Computed values

Crystal; Space group; Case; Method; Remark; Result
hexagonal Nb₅N₆; P6₃/mcm; r2SCAN structure; r2SCAN; -; "resistivity–mean free path product for transport along a, constant-λ approximation 20.9 ×10⁻¹⁶ Ω m²; (ρ₀λ)_c, constant mean free path 14.8 ×10⁻¹⁶ Ω m²; constant-mean-free-path ρλ (harmonic mean over the three principal axes) 18.4 ×10⁻¹⁶ Ω m²"
amorphous In₂O₃ (a-In₂O₃); -; "O atom (bonded to 4 In; 3.84 Å from the defect) at an O vacancy holding two H (charge 0; as two H on metals; the missing O was bonded to 4 In; nearest metals In at 2.0 Å, In at 2.2 Å, In at 2.3 Å, In at 2.6 Å and In at 3.7 Å)"; LAK on r2SCAN geometries; "such values missed their lab check; a learned potential made the glass"; ¹⁷O quadrupole coupling C_Q (eQV_zz/h) -2.21 MHz
amorphous ZrO₂ sandwiched between TiN(001) electrodes with 5.2 additional O atoms/nm²; -; "Zr atom (bonded to 6 O at 2.07 to 2.24 Å and 1 N at 2.71 Å; 2.7 Å into the amorphous ZrO2 from the electrode's outer plane) in a stack"; r2SCAN ΔSCF; "atoms' shifts narrowly missed their lab check; one small model of the interface; the shift's zero is unsure by a few tenths of an eV"; Zr 3d core-electron binding energy shift (ΔCEBE), zeroed at the mean for amorphous ZrO₂ lying 3 to 5.5 Å from the metal 0.16 eV
a-SiO₂ with Si-CH₃ species at an areal density of 4.1 nm⁻²; -; etch step (*O)3Si(CH3) + HF(g) + NH3(g) → (*O)2SiF(CH3) + *OH + NH3(g) (HF breaking the Si-O back bond, with NH3 as the proton's relay), at the Si that starts bonded to O at 1.62, O at 1.64, O at 1.67 and C at 1.85 Å, whose 1.62 Å bond breaks, 1.45 nm² cell; HSE06-D3(BJ)//r2SCAN+rVV10 with a CCSD(T) cluster correction; "not checked against measurements; one patch of a glass that a learned potential made; one site of one small amorphous model"; E_coads (both molecules before reaction, negative when bound) -0.95 eV
interstitial O at the (112)[1-10] symmetric tilt grain boundary in C11b MoSi2; -; one solute atom per 0.82 nm²; RPBE; not checked against measurements; solute-induced change in the work of separation per solute atom in the Rice-Wang model, lowest-energy site on either fracture surface (negative = embrittling) -2.89 eV
Al(CH₃) on Al/Co-terminated CoAl(110); -; -; RPBE//rev-vdW-DF2; the same calculation in rev-vdW-DF2 missed its lab check; E_form (ref. Al(s), CH₄(g), H₂(g)) -0.63 eV
fcc Rh(110) roughened by 0.5 monolayer of its own atoms on random lattice sites; -; mean of 2 samples, 123 Å² surface cell; PBEsol + Boltzmann transport; the same calculation in r2SCAN missed its lab check; "1 − p, with p the Fuchs specularity parameter (0 for specular reflection) 0.810; surface-scattering contribution to the resistivity–thickness product per surface, thick-film limit, averaged over current directions 4.86 μΩ cm nm; Δρ·d per surface, thick-film limit, I ∥ [1-10] 3.85 μΩ cm nm; Δρ·d per surface, thick-film limit, I ∥ [001] 5.87 μΩ cm nm"
tricarbonyl(1,3-cyclohexadiene)ruthenium adsorbed on amorphous Al2O3 with 7.2 OH per nm²; -; coverage 0.90 per nm², intact; RPBE-D3//r2SCAN+rVV10; "not checked against measurements; one small patch, and a learned potential made the glass; the surface is metastable, as it has a lower form"; binding energy to the surface (negative if bound) -0.83 eV
Mo(OH)Cl₄* dissociation to MoCl₄* + OH* on Mo₃Si(110)-Si; -; -; optB88-vdW//rev-vdW-DF2; this method puts whole depositions too far uphill; reaction energy relative to isolated adsorbed species, without coadsorbate interactions -0.19 eV
Ru(0001) surface with a 1/4 ML p(2×2) oxygen adlayer in hcp hollow sites; -; "surface Ru atom (bonded to 9 Ru, and to C of the adsorbate; 1.2 Å below the adsorbate-free surface's top heavy atom) beside intact adsorbed thiophene, coverage 0.99 per nm²"; r2SCAN on r2SCAN+rVV10 geometries; "partly dissociated, with a bond stretched by over 18%; a bond of the surface opens"; "Bader atomic charge q(Ru) in the electronic ground state 0.12 e; final-state partial charge on Ru from Bader analysis, including the charge of the core hole -0.20 e"
substrate-free HfO₂ film 2 cation layers thick, cut parallel to the (001) plane of the monoclinic P21/c crystal; -; in-plane lattice relaxed, with areas as cut, bare; r2SCAN+rVV10; "not checked against measurements; the film left that phase as it relaxed, and what it became depends on the search"; mean effective coordination number CN_eff for cation plane 1 from the top surface and its counterpart from the bottom surface 4.9
pair of neutral O and Cs atoms in vacuum; -; lowest electronic state found, head-on collision, by centre-of-mass energy; scalar-relativistic LDA; not checked against measurements; "apsis of the collision at 1 eV 1.507 Å; apsis of the collision at 3 eV 1.445 Å; apsis of the collision at 10 eV 1.315 Å; apsis of the collision at 30 eV 1.146 Å; apsis of the collision at 100 eV 0.926 Å; apsis of the collision at 300 eV 0.699 Å"
free-standing (001)-oriented anatase TiO₂ film (I41/amd, 6 cation layers thick); -; 2×2 cell, with 6 HF taken up on each face per 57 Å² cell; one-shot HSE06 on r2SCAN+rVV10 orbitals and geometries; "not checked against measurements; some molecules are loosely bound and turn easily; sensitive to the arrangement of H; one-shot gaps come out too wide in this compound; the k-mesh can miss a band edge"; χ (bulk CBM, two-surface average) 4.50 eV
cubic NiSi₂; Fm-3m; randomly distributed H interstitials, 5.8 per 100 lattice sites; PBEsol; -; density of states at the Fermi level 0.27 states/(eV atom)
tetragonal Pd₅CdP; P4/mmm; r2SCAN structure; r2SCAN; -; mean Fermi velocity v_F 6.75 ×10⁵ m/s
*CO₂ → *CO + *O on Al₃Ta(110) (Al-terminated); -; -; harmonic transition-state theory on RPBE//rev-vdW-DF2; the saddle has no imaginary mode on a rigid slab; "200 °C forward rate constant, log10(k/s⁻¹) 11.3; 300 °C forward rate constant, log10(k/s⁻¹) 11.6; 400 °C forward rate constant, log10(k/s⁻¹) 11.8; base-10 logarithm of the reactive sticking coefficient at 300 °C -3.4"